r2SCAN gives ScInS2 in R-3m a calculated band gap of 0.62 eV.
HSE06 gives NbS₂I₂ in No. 2 a calculated band gap of 2.19 eV.
PBE gives the lithium calcium copper phosphide Li₃Ca₃Cu₂P₂ in No. 160 a calculated band gap of 0.00 eV.
r2SCAN predicts that the copper arsenide Cu₂As in No. 129 has a calculated band gap of 0.00 eV.
r2SCAN+rVV10 gives the yttrium rhodium germanide Y₂Rh₃Ge in No. 166 a calculated band gap of 0.00 eV.
HSE06+D3 predicts that the cesium lithium oxide CsLiO in No. 166 has a calculated band gap of 3.45 eV.
HSE06 gives Na2CdS2 in Ibam a calculated band gap of 2.73 eV.
GW (G0W0 from r2SCAN) gives cubic RbMgCl₃ (start: r²SCAN) a calculated band gap of 7.89 eV.